First-principles data

Q: What does r2SCAN ΔSCF on r2SCAN+rVV10 geometries give for an S atom (in C2H5S; bonded to C, and to 2 Y of the surface) of reacted EtSH (split into C2H5S (on Y) and H (on O)) on hydroxylated bixbyite Y2O3(111) surface with 3.1 bridging OH groups per nm² (adsorbate coverage of 0.52 per nm²) (remark: its lab check passed, but had no case like this; other products may be lower)?
A: The S 2p3/2 core ionization energy (relative to the vacuum level of the surface with no adsorbate, calibrated using one experimental peak) is 165.30 eV.

Q: What does PBEsol ΔSCF on r2SCAN+rVV10 geometries give for an S atom (bonded to 2 O, and to Ni of the surface) of intact adsorbed SO2 on bare NiSi(010), in the setting Pnma, whose b is the shortest axis (coverage 0.89 per nm²) (remark: its lab check passed, but had no case like this; the thin slab distorts; the surface is metastable, as it has a lower form)?
A: The S 2p3/2 BE (vs. E_F, one-point calibration to experiment) is 164.71 eV.

Task: estimate the r2SCAN ΔSCF on r2SCAN+rVV10 geometries result for an S atom (bonded to C, and to Hf of the surface) of intact adsorbed COS on hydroxylated (-111) face of monoclinic-phase HfO2 bearing 2.3 terminal and 2.3 bridging OH groups per square nanometer (adsorbate coverage of 0.76 per nm²) (remark: its lab check passed, but had no case like this; at best metastable, as a reacted form is lower).
Answer: S 2p3/2 core ionization energy (relative to the vacuum level of the surface with no adsorbate, calibrated using one experimental peak) 167.21 eV